Computed values

formula & case & theory & remark & result \\
\hline
Si(100)-2×1 with the dangling bond of every dimer atom saturated by one F & etch step (*Si)2CF2 + HF(g) → (*Si)CHF2 + *SiF (HF breaking the C-Si back bond; once the site has reacted with 1 F2; C in place of the reacting Si atom), supercell cross-section 1.18 nm² & transition-state theory on HSE06-D3(BJ)//r²SCAN+rVV10 & r2SCAN+rVV10 missed its lab check on barriers & log10 of the rate of crossing the barrier in s⁻¹ (from the gas at 1 Torr, per free site, 25 °C) -29.3; log10 of the rate of crossing the barrier in s⁻¹ (from the gas at 1 Torr, per free site, 250 °C) -15.4; log10 of the rate of crossing the barrier in s⁻¹ (from the gas at 1 Torr, per free site, 600 °C) -7.9; log10 of the rate constant of crossing the barrier in s⁻¹ (from the adsorbed state, 25 °C) -22.9; log10 of the rate constant of crossing the barrier in s⁻¹ (from the adsorbed state, 250 °C) -7.8 \\
OH-terminated α-cristobalite SiO$_{2}$(101), 4.9 single SiOH/nm² & reaction O-H* + VOCl3 → O-VOCl2* + HCl (first ligand exchange), periodic surface cell, 1.63 nm² & transition-state theory on HSE06-D3(BJ)//r²SCAN+rVV10 & r2SCAN+rVV10 missed its lab check on barriers & log10 of the rate of crossing the barrier in s⁻¹ (from the gas at 1 Torr, per free site, 100 °C) 0.2; log10 of the rate of crossing the barrier in s⁻¹ (from the gas at 1 Torr, per free site, 200 °C) 0.2; log10 of the rate of crossing the barrier in s⁻¹ (from the gas at 1 Torr, per free site, 300 °C) 0.2; log10 of the rate of crossing the barrier in s⁻¹ (from the gas at 1 Torr, per free site, 400 °C) 0.2; log10 of the rate constant of crossing the barrier in s⁻¹ (from the adsorbed state, 100 °C) 5.8; log10 of the rate constant of crossing the barrier in s⁻¹ (from the adsorbed state, 200 °C) 7.1 \\